Ce2O5Sr2 (space group Pbam, no. 55) by r²SCAN (remark: the magnetic order is undecided) => net moment 0.2 μB per atom
Al2Ca2Ge2Te (space group P63mc, no. 186) by r²SCAN => net moment 0.0 μB per atom
AsHf3Si4Te (space group Pmmn, no. 59) by r²SCAN => net moment 0.0 μB per atom
O7Ti5 (space group C2/m, no. 12) by r2SCAN+U => net moment 0.0 μB per atom
As6Ca20HgPbSe18Sn6 (space group P-3m1, no. 164) by r2SCAN+rVV10 => net moment 0.0 μB per atom
Bi4Cs11O12Tl (space group R3, no. 146) by HSE06 => net moment 0.0 μB per atom
Bi2La3Ni2O4 (space group I4/mmm, no. 139) by r2SCAN+rVV10 => net moment 0.0 μB per atom
PPt8Te7 (space group Cm, no. 8) by r²SCAN => net moment 0.0 μB per atom
In3GaS6 (space group I41/amd) by r2SCAN+rVV10 => net moment 0.0 μB per atom
TiFeCo2 (space group P4/mmm) by r²SCAN => net moment 1.4 μB per atom
KCa2Mo2O8(OH)·H2O (space group Cm) by HSE06 => net moment 0.0 μB per atom
SrLa2Ni9In6 (space group P6/mmm) by r²SCAN => net moment 0.0 μB per atom
NbNiPt2 (space group I4/mmm, no. 139) by r2SCAN+rVV10 => net moment 0.0 μB per atom
Al4BaCuSi2 (space group R-3m, no. 166) by r²SCAN => net moment 0.0 μB per atom
F7InZr (space group P21/c, no. 14) by r²SCAN => net moment 0.0 μB per atom
Bi2Br2Sn (space group R-3m, no. 166) by HSE06+D3 => net moment 0.0 μB per atom
BiNi14O56TlY16 (space group C2/m, no. 12) by r2SCAN+U => net moment 0.0 μB per atom
Ag5BiCs12CuTe24V5 (space group F222, no. 22) by r2SCAN+rVV10 => net moment 0.0 μB per atom
Ni2Cu4Zn5Ga2 (space group R-3m) by r²SCAN => net moment 0.0 μB per atom
titania (space group Pmmn, no. 59) by r2SCAN+rVV10 => net moment 0.0 μB per atom
Cu2Mo3Se8Ti (space group R-3m, no. 166) by r2SCAN+rVV10 => net moment 0.0 μB per atom
molybdenum(VI) oxide (space group P6322, no. 182) by r²SCAN => net moment 0.0 μB per atom
Rb12As4Se11 (space group P1) by HSE06+D3 => net moment 0.0 μB per atom
CrO8SiW (space group C2221, no. 20) by r2SCAN+rVV10 => net moment 0.0 μB per atom
Sc3C2 (space group C2/m) by r²SCAN (remark: the magnetic order is undecided) => net moment 0.2 μB per atom
Rb4Ta5W10N20 (space group Amm2) by r2SCAN+rVV10 => net moment 0.0 μB per atom
calcite-type ferric borate by r2SCAN+U => net moment 0.0 μB per atom
O6TeW (space group R-3, no. 148) by r2SCAN+U+rVV10 => net moment 0.0 μB per atom
Na2GeO3 (space group P31) by r²SCAN => net moment 0.0 μB per atom
KNbO2 (space group P-6m2) by r²SCAN => net moment 0.0 μB per atom
LuO3Y (space group P63/mmc, no. 194) by r²SCAN => net moment 0.0 μB per atom
B37N35 (space group Cm, no. 8) by r²SCAN => net moment 0.0 μB per atom